DFT results

Calculations on the iridium platinum nickel silicide IrPtNi₂Si₅ [Imm2, no. 44] with DFT-PBEsol yield a volume of 14 Å³ per atom.